[DFT-PBEsol] CaLaPd₅As₂ [P4/mmm], neutral calcium vacancy (VCa), 36-atom cell: DOS within ~0.4 eV of EF = 0.450 states/eV per atom
[DFT-PBEsol] ScPtAg [P4/nmm], neutral antisite scandium on the silver sublattice (ScAg), 24-atom cell: DOS within ~0.4 eV of EF = 0.555 states/eV per atom
[vdW-DF2] Sr₂PdGa₁₀ [I4/mmm] (remark: doubtful): DOS within ~0.4 eV of EF = 0.271 states/eV per atom
[DFT-r2SCAN] ZrS [P4/nmm], chlorine substituting for sulfur (ClS), 1 in 16: DOS within ~0.4 eV of EF = 0.554 states/eV per atom
[DFT-r2SCAN] YCu₃Al₂ [P6/mmm], neutral aluminum vacancy (VAl), 54-atom cell: DOS within ~0.4 eV of EF = 0.431 states/eV per atom
[mBEEF] IrB₃ [P6₃/mmc], carbon substituting for boron (CB) (6-fold site), 1 in 54: DOS within ~0.4 eV of EF = 0.391 states/eV per atom
[SCAN+rVV10] K3Cu2F7 [I4/mmm]: DOS within ~0.4 eV of EF = 0.173 states/eV per atom, DOS spin polarization near EF = -99.61 %, largest local magnetic moment (spin contribution) = 0.785 μ_B
[r²SCAN+rVV10] ScNi₄Cu [F-43m], neutral nickel vacancy (VNi), 24-atom cell (remark: doubtful: the cells may be in different spin or electronic states, so their differences needn't come from the stated change): DOS within ~0.4 eV of EF = 0.808 states/eV per atom
[DFT-HSE06] FeCoPt₂Ni₃ [P2/m]: DOS within ~0.4 eV of EF = 0.351 states/eV per atom, DOS spin polarization near EF = -28.58 %, largest local magnetic moment (spin contribution) = 3.430 μ_B
[DFT-PBEsol] Y₃Mn₂Ge₇ [P2/m], neutral antisite germanium on the manganese sublattice (GeMn), 24-atom cell: DOS within ~0.4 eV of EF = 0.576 states/eV per atom
[SCAN] ZrNbCGe [P-3m1], neutral antisite germanium on the niobium sublattice (GeNb), 32-atom cell: DOS within ~0.4 eV of EF = 0.377 states/eV per atom
[DFT-PBEsol] Ca₅Bi₃O [Fmmm], arsenic substituting for bismuth (AsBi) (9-fold site), 1 in 12: DOS within ~0.4 eV of EF = 0.233 states/eV per atom